First-principles data

amorphous SiO₂ with 4.1 OH/nm², reaction O-H* + SiHCl3 → O-SiHCl2* + HCl, in-plane cell area 1.45 nm², pressure of the gas 10 Pa
functional: transition-state theory on HSE06-D3(BJ)//r²SCAN+rVV10
remark: r2SCAN+rVV10 missed its lab check on sticking probabilities; one patch of a glass that a learned potential made; the adsorbed and transition states count from slightly different forms of the surface; the reference surface relaxed to a lower form; the slab has a lower form
log10 of the net turnover frequency in s⁻¹ at 150 °C, neglecting competing reactions: -3.6
log10 of the net turnover frequency in s⁻¹ at 250 °C, neglecting competing reactions: -3.3
log10 of the net turnover frequency in s⁻¹ at 350 °C, neglecting competing reactions: -3.0
log10 of the net turnover frequency in s⁻¹ at 450 °C, neglecting competing reactions: -2.8